DFT results

hexagonal tungsten carbide in P-6m2, #187 was studied in rev-vdW-DF2, where its lowest optical phonon frequency at Γ (imaginary shown as negative) equals 587.4 cm^-1.